Simulation summary

An Au dopant on a Co site in C15 TiCo2 (Fd-3m) (sublattice concentration 1/16) was studied in HSE06 (remark: doubtful), where its total magnetization of the cell equals 14.32 Bohr magnetons.